Formula & Symmetry & Case & Method & Remark & Calculated band gap [eV] & experimental value \\
\hline
NaLaO2 & I41/amd & start: r²SCAN & GW (G0W0 from r2SCAN) & - & 5.2 & - \\
HgK2O2 & I4/mmm, tetragonal & - & DD-r2SCANH with spin-orbit coupling & - & 4.9 & - \\
sodium hexathiohypodiphosphate & C2/m, monoclinic & - & HSE06 & - & 3.9 & - \\
potassium oxide & C2/m, monoclinic & - & HSE06 & - & 1.2 & - \\
erbium oxyselenide & P-3m1, trigonal & - & HSE06 & 4f levels left out & 3.1 & - \\
MgLi2Cl4 & I-42m, tetragonal & - & HSEsol & - & 6.8 & - \\
LaPd2 & Fd-3m & - & PBE & - & 0.0 & - \\
HgCs2Te2 & Ibam, orthorhombic & - & PBE & - & 1.7 & - \\
KNaAlF5 & P4/mmm & - & HSE06 & - & 8.6 & - \\
Ru2Th & P63/mmc, hexagonal & - & PBEsol & - & 0.0 & Ru2Th (Fd-3m): band gap = 0 eV (a metal, no gap) \\
AlSbO2F4 & P21/c, monoclinic & - & HSE06 & - & 4.3 & - \\
tungsten hexachloride & Cm, monoclinic & - & r2SCAN+D4 & - & 1.2 & - \\
CoNaK2Cl6 & I4/m, tetragonal & - & HSE06 & - & 3.2 & - \\
barium zincate & P3121, trigonal & - & r2SCANh & - & 3.7 & - \\
LiBPO4F & Cc, monoclinic & - & HSE06 & - & 8.8 & - \\
Hg2MgSe3 & Imm2, orthorhombic & - & HSE06 & - & 1.0 & - \\